{"compound": "Ge₅Ti", "space_group": "I4/mcm", "method": "DFT-r2SCAN", "net spin moment [μB per atom]": 0.0}
{"compound": "Ba₂NiO₅Pd", "space_group": "C2/c", "method": "r2SCAN+U", "net spin moment [μB per atom]": 0.0}
{"compound": "FeSb3O6", "space_group": "P-1", "method": "r2SCAN+U+rVV10", "net spin moment [μB per atom]": 0.0}
{"compound": "GaNbO₂", "space_group": "R3m", "method": "DFT-r2SCAN", "net spin moment [μB per atom]": 0.0}
{"compound": "Au₂GaSi₂", "space_group": "P3̄m1", "method": "DFT-r2SCAN", "net spin moment [μB per atom]": 0.0}
{"compound": "Ta2MoN5", "space_group": "Pnn2", "method": "DFT-r2SCAN", "net spin moment [μB per atom]": 0.0}
{"compound": "MgN₃ScZr", "space_group": "C2/m", "method": "DFT-r2SCAN", "net spin moment [μB per atom]": 0.0}
{"compound": "Co₆Pd₉Rh₄Sn", "space_group": "P4/mmm", "method": "DFT-r2SCAN", "remark": "the magnetic order is undecided", "net spin moment [μB per atom]": 0.0}